Calculated properties

1. Zn3Cd2SSe4 (C2): r²SCAN electron band mass 0.12 m_0
2. Nb12Se3S (Fm-3): MS-PBEl (remark: doubtful: it includes the strain energy of another functional's geometry) ΔH_mix relative to Nb3S (Pm-3n) and Nb3Se (Pm-3n) 2.733 meV atom⁻¹
3. Zn2PtZr (F-43m), (110) surface plane, t_film = 6.7 Å: GGA-PBEsol surface energy per unit area 1.60 J/m^2
4. kullerudite (NiSe2), copper substitutional on nickel, 1 out of 8: SevenNet-l3i5 (machine-learned potential) energy of substitution 0.64 eV
5. Pd4Pt4In (I4/mmm): SevenNet-0 (machine-learned potential) elastic tensor component C44 73.94 GPa, frequency of the highest optical mode at Γ in the computed cell 151.4 1/cm, ΔH_mix relative to Pt8In (I4/mmm) and Pd8In (I4/mmm) -19.24 meV atom⁻¹, Hill-averaged Poisson ratio 0.400, longitudinal sound speed in the polycrystalline material 3.995 km/s, vt (polycrystal) 1.630 km/s
6. In6Cu7 (R-3m), (10-11) surface plane, t_film = 13.3 Å: AM05 (remark: doubtful: it includes the strain energy of another functional's geometry) surface energy per unit area 0.96 J/m^2
7. Zn2Cu7Y3 (C2/m), scandium substitutional on yttrium (16-fold site), 1 out of 9: PET-OMat-S (machine-learned potential) energy of substitution -0.02 eV
8. In4IrSc5 (P4/mmm): GGA-PBEsol ΔHf -0.61 eV per atom
9. NbTa3Hf3C7 (P1), boron substitutional on carbon (site 4 of 7), 1 out of 14: r²SCAN unit cell dimension a 3.212 Å, cell parameter along the b axis 5.567 Å, unit-cell edge length c 9.634 Å, mean dopant-site bond length (CN = 6) 2.281 Å, relative change in mean atomic volume 0.633 %
10. WLa2N4 (Fddd), (010) surface plane, t_film = 5.3 Å: r²SCAN surface energy per unit area 1.19 J/m^2
11. Sc3YMg3, slab model of the (0001) surface, ~13 Å thick, indexed on the ordered crystal's axes, outermost Mg replaced by In: r²SCAN work function φ 3.59 eV
12. YNbO4 (P2/c), neutral Nb-on-Y antisite, 24-atom cell, from the pure elements: r²SCAN+rVV10 formation energy E_f 5.30 eV
13. AgCuAl3 (I4mm): r²SCAN unit cell dimension a 2.794 Å, unit-cell edge length c 19.34 Å
14. Rh3Ga2Al2 (R-3m), (0001) surface, 20.2 Å film: GAM density of states N(E) averaged over approximately EF ± 0.2 eV 0.477 states/eV per atom
15. quaternary Heusler CrFeCoGa (F-43m), Ni substituting for Cr, 1 in 8: r²SCAN (remark: doubtful: the cells may be in different spin or electronic states, so their differences needn't come from the stated change) unit cell dimension a 5.727 Å, mean dopant-site bond length (CN = 8) 2.464 Å, relative change in mean atomic volume -2.367 %
16. W2NaRb3O8 (P-3m1), hydrogen substitutional on oxygen (2-fold site), 1 out of 16: r²SCAN (remark: doubtful) highest spin moment of any atom 0.262 μ_B